polar orthorhombic (Pca21) HfO2 with Sr on 3.12% of the cation sites and compensating vacancies on 1.56% of the O sites, (111) film at 0% biaxial strain, one quasi-random Hf31SrO63 cell, single domain, axis 1 the long one and 3 along the polarization as counted from fluorite; LDA (remark: not checked against measurements); e33 piezoelectric coefficient -1.47 C/m2; e31 piezoelectric coefficient -1.16 C/m2; e32 piezoelectric coefficient -1.45 C/m2; e15 piezoelectric coefficient -0.15 C/m2; e24 piezoelectric coefficient 0.63 C/m2
gas-phase dissociative ionization e⁻ + SiCl2(NCMe) → SiCl(NCMe)⁺ + Cl + 2 e⁻, NCMe: acetonitrile; r2SCAN-D4//ωB97X-D3(BJ) (remark: not checked against measurements); thermochemical threshold at 0 K 10.24 eV
the reactant complex of the gas-phase ligand exchange MoH2Cp2 + AlCl3 → MoH2CpCl + AlCpCl2, singlet; ωB97X-D3(BJ); Mo–C separation for the bond that undergoes scission in the reaction 2.26 angstrom; Mayer bond order (MBO) of the Mo–C bond cleaved during the reaction 2.61; Al–Cl separation for the bond that undergoes scission in the reaction 2.16 angstrom; Mayer bond order (MBO) of the Al–Cl bond cleaved during the reaction 1.04; r_Mo–Cl (bond formed during the reaction) 3.87 angstrom; bond order (Mayer) of the Mo–Cl bond formed on going from reactants to products 0.02
adsorbate-free Ru(0001), band of the antisymmetric deformation of CH3 bonded to Si (mixed with the antisymmetric deformation of CH3 bonded to Ru and Si; 2 modes per cell) at the reacting site before the step Cl* + SiMe3* → SiMe3Cl (earlier: SiMe3Cl dissociates at its bond to Cl), slab model with a cell area of 1.0 nm²; r2SCAN+rVV10 (remark: such values missed their lab check in r2SCAN+rVV10); lowest harmonic frequency in the band 1432 1/cm; highest harmonic normal-mode frequency within the band 1440 1/cm
gaseous SO2Br, name: bromodioxosulfur; ωB97X-D3(BJ); ω_harm (mode 1 of 6, numbered by increasing wavenumber) 213 1/cm; ω_harm (mode 2 of 6, numbered by increasing wavenumber) 231 1/cm; ω_harm (mode 3 of 6, numbered by increasing wavenumber) 421 1/cm; ω_harm (mode 4 of 6, numbered by increasing wavenumber) 516 1/cm; ω_harm (mode 5 of 6, numbered by increasing wavenumber) 1172 1/cm; ω_harm (mode 6 of 6, numbered by increasing wavenumber) 1392 1/cm
Si(111) with one H on each top Si atom, etch step Cl2(g) → Cl (on a further Si) + Cl (on a further Si), with the surface's Si-Si and Si-Si parted (the first reaction of Cl2 near the Si-Si back bond of (*Si)SiCl3; once the site has reacted with 2 HCl), in-plane supercell area: 1.15 nm2; rev-vdW-DF2//r2SCAN+rVV10 (remark: not checked against measurements); adsorption energy of the unreacted molecule (negative = exothermic) -0.25 eV; reaction energy relative to the separated reactants -0.81 eV
OsH⁺ formation from gas-phase OsH2 (e⁻ + OsH2 → OsH⁺ + H + 2e⁻); PBE0-D3(BJ)//ωB97X-D3(BJ) (remark: not checked against measurements); thermochemical threshold at 0 K 10.97 eV
Pca2_1 HfO2:(Al,Ti) with 6.25% Al and 3.12% Ti on the cation sublattice and 1.56% charge-compensating V_O on the O sublattice, stress-free, single Hf29Al2TiO63 special quasirandom structure, collective polarization reversal through the Pbcm intermediate with oxygen crossing the cation planes; r2SCAN+rVV10; volume per cation site at the transition state 31.95 Å³; calculated band gap Eg (at the transition state) 3.51 eV